Calculated properties

Calculations on HgSeTeZn (C2) with r2SCAN yield a volume of 28.7 Å³/atom.

Calculations on LaCo2SiN (Cmcm) with r2SCAN yield a volume of 14.0 Å³/atom.